{"formula": "surface reaction cyclo[CH(SiI3)CHCHCHCH](ads) → Cp(ads) + SiI3(ads) on Si-terminated TiSi(210) (b < c < a setting)", "xc": "rev-vdW-DF2", "remark": "not checked against measurements; an adsorbate has partly split", "reaction energy E_rxn, non-interacting separate adsorbates [eV]": -1.27}
{"formula": "AlHF* → AlF* + H* on Rh(111)", "xc": "r2SCAN+rVV10//rev-vdW-DF2", "remark": "this method puts whole depositions too far uphill; a bond is so stretched that an adsorbate may be little more than its pieces; the slab's lower magnetic state isn't used", "reaction energy E_rxn, non-interacting separate adsorbates [eV]": -0.04}
{"formula": "reaction Ta((CH3)3CN)(N(CH3)2)2(NH)* → Ta((CH3)3CN)(HN(CH3)2)(N(CH3)2)N* on N-terminated ε-TaN(10-11)", "xc": "r2SCAN+rVV10//rev-vdW-DF2", "remark": "this method puts whole depositions too far uphill", "reaction energy E_rxn, non-interacting separate adsorbates [eV]": -0.08}
{"formula": "the reaction SiCl2N(C(CH3)(NCH3))(CH3)* → Me-amd* + SiCl2* on Ru/Si-terminated CsCl-type RuSi(110)", "case": "Me-amd: N,N'-dimethylacetamidinate", "xc": "rev-vdW-DF2", "remark": "not checked against measurements", "reaction energy E_rxn, non-interacting separate adsorbates [eV]": 0.11}